K2NaGaI4 [P2/m] by SCAN+rVV10 => formation energy -1.4 eV per atom
Co4NiPt4 [I4/mmm] by DFT-PBEsol => formation energy -0.1 eV per atom